Computed values

Crystal; Symmetry; Functional; Number of electrons in occupied 6s states per Pb atom; Centroid of the occupied Pb 6s PDOS (E_VBM = 0) [eV]; Number of electrons in occupied 6p states per Pb atom; Number of electrons in occupied 4p states per Se atom; Centroid of the occupied Se 4p PDOS (E_VBM = 0) [eV]; Number of electrons in occupied 5p states per I atom
Pb2SeI2; No. 166; r2SCAN+rVV10; 2.0; -7.22; 1.6; 4.6; -1.96; 5.2